We ran r2SCAN on HSE06 geometries on the Sc_Mg–Va_Mg complex in rock salt magnesium monoxide (charge +2, spin 3/2, about C2v symmetry, nucleus: Mg with 6 O at 2.03 to 2.20 Å, 4.78 Å from the atom with the most spin, mean of 2 alike) and found that its e²qQ/h for ²⁵Mg is 2.71 MHz and its spin density integrated over the atom's Voronoi cell is 0.004 electrons.